Simulation summary

Within DFT-r2SCAN, La5Si3O (P63/mcm) is found to have an orbital-resolved DOS at EF for La 5d (eV⁻¹ per La atom) of 0.74, an orbital-resolved DOS at EF for La 4f (eV⁻¹ per La atom) of 0.058, an orbital-resolved DOS at EF for Si 3p (eV⁻¹ per Si atom) of 0.12 and an orbital-resolved DOS at EF for O 2p (eV⁻¹ per O atom) of 0.034.
Within DFT-r2SCAN, tetragonal Cu2Au6Al (P42/mnm) is found to have an Im ε_inter at ħω = 3 eV of 8.3 and an Im ε_inter at ħω = 5 eV of 5.2.
tetragonal Ti2Mn (I4/mmm) was studied in DFT-r2SCAN, where its orbital-resolved DOS at EF for Ti 3d (eV⁻¹ per Ti atom) equals 0.54 and its orbital-resolved DOS at EF for Mn 3d (eV⁻¹ per Mn atom) equals 0.59.
Within r2SCAN+U, tetragonal NiMnTeO6 (P42nm) is found to have an average Bader volume per Ni atom of 8.2 Å3, an average Bader volume per Mn atom of 6.8 Å3, an average Bader volume per Te atom of 8.6 Å3 and an average Bader volume per O atom of 11.5 Å3.